{"formula": "Au3SnBi2", "sg": "Cmcm", "xc": "r²SCAN+rVV10", "bulk modulus [GPa]": 91}
{"formula": "tetragonal Zn4Sr3Ba", "sg": "P4/mmm", "xc": "r²SCAN", "cell volume per atom [Å³/atom]": 30.5}
{"formula": "tetragonal Mn5B3", "sg": "I4/mcm", "xc": "r²SCAN", "remark": "metallic, and in good metals electrons carry most of the heat", "ratio of bulk to shear moduli (K/G)": 1.15, "compressional wave velocity [km s⁻¹]": 7.70, "transverse acoustic velocity [km s⁻¹]": 4.89, "v_m [km s⁻¹]": 5.38, "Debye temperature θ_D [K]": 766, "minimal lattice thermal conductivity (k_min) [W m⁻¹ K⁻¹]": 2.2}
{"formula": "Rb2Na2HgAs2", "sg": "R-3m", "xc": "r²SCAN + spin-orbit coupling", "VB spin splitting [meV]": 0.00, "valence-band spin-splitting strength α_v [eV Å]": 0.00, "conduction-band spin splitting [meV]": 0.00, "conduction-band spin-splitting coefficient α [eV Å]": 0.00}
{"formula": "HgGe2I4", "sg": "R-3m", "xc": "r²SCAN", "r2SCAN band gap before spin-orbit correction [eV]": 2.10}
{"formula": "tetragonal TaGdNaKO5", "sg": "P4/nmm", "xc": "HSE", "calculated band gap [eV]": 4.86}
{"formula": "Ra2ScReO6", "sg": "Fm-3m", "xc": "r²SCAN", "net spin moment [μB/atom]": 0.00}
{"formula": "RbK2NpF6", "sg": "P21/c", "xc": "r²SCAN", "magnitude of the Np spin magnetic moment with spin-orbit coupling [μ_B]": 3.30, "total spin moment (SOC included) [μB per formula unit]": 3.88}
{"formula": "SrNi2P4", "sg": "Fddd", "xc": "r²SCAN", "lightness (L*)": 70, "a* value": -1, "CIE 1976 b* coordinate": 0.00, "chroma C*": 1}
{"formula": "orthorhombic NH4MnPO4·H2O", "sg": "Pnma", "xc": "r²SCAN+U+rVV10 shifted to the HSE06 gap", "threshold energy for direct absorption of 1 per micrometer [eV]": 6.33, "calculated absorption edge offset above E_g [eV]": 1.39, "threshold energy for direct absorption of 10 per micrometer [eV]": 7.71, "linear absorption coefficient (direct transitions, 589 nm) [per μm]": 0.00, "ideal solar cell efficiency for a 0.5 μm thick absorber with direct absorption only [%]": 0.0}
{"formula": "LaNi2GeP", "sg": "P4/nmm", "xc": "r²SCAN", "cell volume per atom [Å³/atom]": 16.0}
{"formula": "orthorhombic AlAuCe", "sg": "Pnma", "xc": "r²SCAN", "calculated SOC-corrected band gap [eV]": 0.00}
{"formula": "tetragonal Sc2Cu2Sr3O5S2", "sg": "I4/mmm", "xc": "r²SCAN + spin-orbit coupling", "VB spin splitting [meV]": 0.00, "valence-band spin-splitting strength α_v [eV Å]": 0.00, "conduction-band spin splitting [meV]": 0.00, "conduction-band spin-splitting coefficient α [eV Å]": 0.00}
{"formula": "tetragonal In4ZnAu3Ba2", "sg": "P-4m2", "xc": "r²SCAN", "magnitude of C_Q(Zn) [MHz]": 6.50, "highest nuclear quadrupole resonance frequency of zinc [MHz]": 1.95}
{"formula": "Y(HSeO3)(SeO3)·2H2O", "sg": "P212121", "xc": "HSE", "calculated lowest direct bandgap [eV]": 6.25, "calculated SOC-corrected band gap [eV]": 6.13}
{"formula": "monoclinic InRbO", "sg": "C2/m", "xc": "r²SCAN+rVV10", "electric field gradient V_zz at Rb [×10²¹ V/m²]": -4.40, "Rb quadrupolar asymmetry parameter η_Q": 0.90, "magnitude of C_Q(Rb) [MHz]": 14.2, "highest nuclear quadrupole resonance frequency of rubidium [MHz]": 7.99, "electric field gradient V_zz at In [×10²¹ V/m²]": -20.5, "In quadrupolar asymmetry parameter η_Q": 0.35}
{"formula": "monoclinic MnBiO3", "sg": "Cc", "xc": "r²SCAN+U", "electric field gradient V_zz at Bi [×10²¹ V/m²]": -27.6, "Bi quadrupolar asymmetry parameter η_Q": 0.06, "magnitude of C_Q(Bi) [MHz]": 282, "highest nuclear quadrupole resonance frequency of bismuth [MHz]": 47.0, "electric field gradient V_zz at Mn [×10²¹ V/m²]": 1.40, "Mn quadrupolar asymmetry parameter η_Q": 0.67}
{"formula": "rhombohedral Rh8CaSr3", "sg": "R3m", "xc": "r²SCAN", "bulk modulus [GPa]": 122}
{"formula": "triclinic C8H9BO5", "sg": "P-1", "xc": "r²SCAN+rVV10", "energy above hull (E_hull) [meV per atom]": 217, "cohesive energy [eV/atom]": 5.08, "density [g/cc]": 1.59}
{"formula": "Sc4N3F2", "sg": "C2/m", "xc": "r²SCAN", "cell volume per atom [Å³/atom]": 12.6}
{"formula": "Ca3PtSb2", "sg": "Pnma", "xc": "r²SCAN+rVV10", "cell volume per atom [Å³/atom]": 27.3}
{"formula": "monoclinic C4H11N2O6P", "sg": "P21", "xc": "r²SCAN+rVV10", "energy above hull (E_hull) [meV per atom]": 155, "cohesive energy [eV/atom]": 4.42, "density [g/cc]": 1.63}
{"formula": "SrPt4P6", "sg": "C2/c", "xc": "GW (G₀W₀@r²SCAN)", "calculated band gap [eV]": 0.73}
{"formula": "Hf3GeO8", "sg": "P-43m", "xc": "r²SCAN", "energy offset between the first and second valence bands [eV]": 0.00}